First-principles data

Task: estimate the LDA result for monoclinic VTiMoNbO8 [Cm].
Answer: average distance from the Mo site to its 6 nearest neighbors 1.968 Å

Task: estimate the PET-OMAD-S (machine-learned potential) result for MgHgS2 [R3m] (-3.6% biaxial strain in the (0001) plane).
Answer: V/N 22.9 Å³ per atom

Task: estimate the PBE result for orthorhombic NbTiSi4 [F222] ((010) in-plane biaxial strain of -3.6%).
Answer: lattice parameter along the a axis 4.649 Å, unit cell dimension b 8.443 Å, unit-cell parameter c 8.314 Å, theoretical density 5.153 g/cc, average distance from each atom to its closest neighbor 2.465 Å and shortest bond length from Si to its first coordination sphere 2.445 Å

Task: estimate the PBEsol result for Si4Ge3C [P-43m] (+3% uniaxial strain along [111]).
Answer: V/N 18.4 Å³ per atom